Computed values

Calculations on CsCl-type CuY with DFT (PBE) yield a density of states within about 0.2 eV of the Fermi level of 0.581 states/eV per atom and a mean Fermi velocity of 5.864 10⁵ m/s. Calculations on the (110) surface of W2Mo in Cmme (5.1 Å film) with DFT (PBEsol) yield a density of states within about 0.2 eV of the Fermi level of 1.011 states/eV per atom. Calculations on NiFeB$_2$(0 1 0) surface in Pmc2$_1$ (3.9 Å thick) with DFT (PBEsol) yield a density of states within about 0.2 eV of the Fermi level of 0.525 states/eV per atom, a spin polarisation near the Fermi level of -33.81 % and a largest spin moment on one atom of 1.747 μB. Calculations on an ultrathin sheet of tantalum diselenide in P6$_3$/mmc (number of layers: 3) with r²SCAN+rVV10 yield a density of states within about 0.2 eV of the Fermi level of 0.769 states/eV per atom. Calculations on Nb$_3$Ta(1 1 0) surface in Fm$\bar{3}$m (11.7 Å thick) with r2SCAN meta-GGA yield a density of states within about 0.2 eV of the Fermi level of 1.383 states/eV per atom. With DFT (PBEsol), we obtain for PtRu$_5$(0 1 0) surface in Pmmn (6.4 Å thick) a density of states within about 0.2 eV of the Fermi level of 1.173 states/eV per atom. With DFT (PBEsol), we obtain for Mo$_2$Nb$_3$Ta(11$\bar{2}$0) surface in P$\bar{3}$m1 (4.6 Å thick) a density of states within about 0.2 eV of the Fermi level of 1.312 states/eV per atom. Calculations on hcp Pb in P63/mmc with rev-vdW-DF2 yield a density of states within about 0.2 eV of the Fermi level of 0.567 states/eV per atom and a mean Fermi velocity of 10.13 10⁵ m/s.